| formula | symmetry | method | remark | result |
|---|---|---|---|---|
| cubic gallium phosphide (110)/monoclinic yttrium niobate (010) | - | r2SCAN+rVV10 | - | work of separation per unit area 0.499 J/m²; closest atomic contact across the interface 2.05 Å; dipole-induced potential shift at the interface 0.793 eV |
| P21/c SrNb2O6(010) on F-43m GaP(110) | - | r2SCAN+rVV10 with HSE06 band edges | - | valence band discontinuity ΔEv (positive if higher in the film) -3.04 eV; conduction band discontinuity ΔEc (positive if higher in the film) -0.743 eV |
| tetragonal TaMoN (001)/cubic beryllium sulfide (100) | - | r2SCAN+rVV10 | - | closest atomic contact across the interface 1.63 Å; dipole-induced potential shift at the interface -1.20 eV |
| rhombohedral nickel titanate (0001) grown on trigonal SrMg2As2 (0001) | - | r2SCAN+rVV10 with HSE06 band edges | - | valence band discontinuity ΔEv (positive if higher in the film) -2.71 eV; conduction band discontinuity ΔEc (positive if higher in the film) -0.407 eV |
| tetragonal silver indium telluride (001) grown on orthorhombic silicon disulfide (010) | - | r2SCAN+rVV10 with HSE06 band edges | - | valence band discontinuity ΔEv (positive if higher in the film) 1.15 eV; conduction band discontinuity ΔEc (positive if higher in the film) -1.93 eV |
| palladium (111) on top of matlockite-structured lanthanum oxybromide (001) | - | r2SCAN+rVV10 | - | vertical distance across the interface 2.42 Å |
| cubic cobalt disilicide (111)/hexagonal gallium nitride (0001)A | - | r2SCAN+rVV10 | this method failed a lab check: work of separation | work of separation per unit area 3.07 J/m² |
| rhombohedral molybdenum disulfide (0001) grown on orthorhombic molybdenum trioxide (100) | - | r2SCAN+rVV10 with HSE06 band edges | - | valence band discontinuity ΔEv (positive if higher in the film) 2.86 eV; conduction band discontinuity ΔEc (positive if higher in the film) 1.07 eV |
| monoclinic Sc4ZrO | C2/c | r2SCAN | the magnetic order is undecided | max. atomic moment 0.15 μB; magnetization 0.00 T; magnitude of the spin polarisation of the Fermi-level density of states 0.00 %; energy advantage of parallel spin alignment over the best alternative arrangement -4 meV per magnetic atom |
| cubic silver (111)/orthorhombic CaNb2O4 (010) | - | r2SCAN+rVV10 | this method failed a lab check: work of separation | work of separation per unit area 1.02 J/m² |
| cubic Na2Sr6Ni | Fm-3m | r2SCAN | - | magnetization M 0.00 μ_B/atom |
| interface of KTa0.25Sb0.75O3 with sodium tantalate on a (001) SrTiO3 substrate | - | a dielectric-dependent hybrid + spin-orbit coupling | this method failed a lab check: barrier for electrons | conduction band discontinuity ΔEc (positive if higher in the second layer) 1.16 eV |
| hexagonal hafnium diboride (11-20)/tetragonal NbGa3 (112) | - | r2SCAN+rVV10 | - | work of separation per unit area 3.36 J/m²; closest atomic contact across the interface 2.31 Å; contact potential 0.0604 eV |
| interface of indium arsenide with In0.125Al0.875Sb on a (110) InAs substrate | - | HSE06 + spin-orbit coupling | - | conduction band discontinuity ΔEc (positive if higher in the second layer) 1.25 eV; valence band discontinuity ΔEv (positive if higher in the first layer) -0.382 eV; computed bandgap of the first layer 0.300 eV; computed bandgap of the second layer 1.16 eV |
| cubic aluminum antimonide (110)/rhombohedral thallium antimony telluride (10-14) | - | r2SCAN+rVV10 | - | work of separation per unit area 0.744 J/m²; closest atomic contact across the interface 2.67 Å; dipole-induced potential shift at the interface 0.413 eV |
| tetragonal indium (101)/orthorhombic V6Si5 (010) | - | r2SCAN+rVV10 | - | work of separation per unit area 2.07 J/m²; closest atomic contact across the interface 2.70 Å; contact potential -0.225 eV |
| orthorhombic ruthenium diphosphide (010) grown on hexagonal copper aluminum oxide (11-20), fit 3 | - | r2SCAN+rVV10 with HSE06 band edges | - | valence band discontinuity ΔEv (positive if higher in the film) -0.267 eV; conduction band discontinuity ΔEc (positive if higher in the film) -2.72 eV |
| cubic indium phosphide (110)/cubic LiAlSi (110) | - | r2SCAN+rVV10 | - | work of separation per unit area 1.90 J/m²; closest atomic contact across the interface 2.42 Å; dipole-induced potential shift at the interface 0.489 eV |
| rhombohedral magnesium titanate (0001) grown on rhombohedral Y6WO12 (10-11) | - | r2SCAN+rVV10 with HSE06 band edges | - | valence band discontinuity ΔEv (positive if higher in the film) -1.27 eV; conduction band discontinuity ΔEc (positive if higher in the film) -0.425 eV |
| interface of Al0.25Ga0.75P with ZnS0.5Se0.5 on a (110) AlP substrate | - | HSE06 + spin-orbit coupling | this method failed a lab check: barrier for electrons | conduction band discontinuity ΔEc (positive if higher in the second layer) 0.0414 eV |
| platinum (111) on top of olivine-structured beryllium aluminate (100) | - | r2SCAN+rVV10 with HSE06 band edges | - | electron injection barrier 5.95 eV |
| 1L-germanium monosulfide/1L-zirconium trisulfide | - | r2SCAN+rVV10 | - | Eb 16.6 meV/Å²; d_interlayer 3.29 Å; interface dipole (ID) 0.0526 eV |
| cubic rhodium (111) contact to rhombohedral Ba3P2O8 (0001) | - | r2SCAN+rVV10 with HSE06 band edges | this method failed a lab check: a barrier's change between two metals on one substrate | electron injection barrier 3.93 eV; hole injection barrier 3.13 eV |
| tetragonal diiron boride (101)/cubic germanium telluride (110) | - | r2SCAN+rVV10 | this method failed a lab check: work of separation | work of separation per unit area 1.98 J/m² |
| Fd-3m LaMg2(111) on P63/mmc Na3P(0001) | - | r2SCAN+rVV10 | - | closest atomic contact across the interface 2.86 Å; dipole-induced potential shift at the interface 1.45 eV |
| P213 FeSi(100) on P4/nmm Bi2OS2(001) | - | r2SCAN+rVV10 with HSE06 band edges | - | valence band discontinuity ΔEv (positive if higher in the film) 0.528 eV; conduction band discontinuity ΔEc (positive if higher in the film) 1.04 eV |
| cubic lanthanum tristannide (100) contact to cubic calcium oxide (100) | - | r2SCAN+rVV10 with HSE06 band edges | this method failed a lab check: a barrier's change between two metals on one substrate | electron injection barrier 1.86 eV; hole injection barrier 3.45 eV |
| tetragonal V4C | I41/amd | r2SCAN | - | magnetization M 0.00 μ_B/atom |
| interface of SrSn0.5Ti0.5O3 with silver niobate on a (001) SrTiO3 substrate | - | a dielectric-dependent hybrid + spin-orbit coupling | this method failed a lab check: barrier for electrons | conduction band discontinuity ΔEc (positive if higher in the second layer) -1.89 eV |
| 1L-SrFI/1L-titanium nitride bromide | - | r2SCAN+rVV10 with HSE06 band edges | this method failed a lab check: barrier for holes | valence band discontinuity ΔEv (positive if higher in the bottom layer) 0.246 eV |
| tetragonal LaInO | P4/nmm | HSE06 | - | computed Eg 0.00 eV |
| P63mc ZnO(0001)A on P63/mmc InGaO3(0001) | - | r2SCAN+rVV10 with HSE06 band edges | - | valence band discontinuity ΔEv (positive if higher in the film) 0.672 eV; conduction band discontinuity ΔEc (positive if higher in the film) -0.104 eV |